orthorhombic VRu2 (space group Immm, no. 71), -0.8% biaxial strain in the (100) plane by r²SCAN => atomic volume 13 Å³ per atom
Mg2PtZn3 (space group R-3m) by r²SCAN => formation energy -0.5 eV/atom
tetragonal Rb2BaPtO4 (space group I-4m2, no. 119), on the lattice of K2BaPtO4 by r²SCAN => average distance from each atom to its closest neighbor 2.221 angstrom, average Rb-site bond length (first coordination sphere) 2.746 angstrom
rhombohedral KNbO3 (space group R3m) by PBEsol => direction-averaged lattice contribution to the thermal conductivity at 300 K 8.221 W m⁻¹ K⁻¹, lattice thermal conductivity perpendicular to the c axis at 300 K 8.452 W m⁻¹ K⁻¹, lattice thermal conductivity κ_L along c at 300 K 7.760 W m⁻¹ K⁻¹, κ_l,avg (300 K, no isotope scattering) 8.268 W m⁻¹ K⁻¹; vs measured: KNbO3 (orthorhombic, Amm2): thermal conductivity = 4 W/(m K)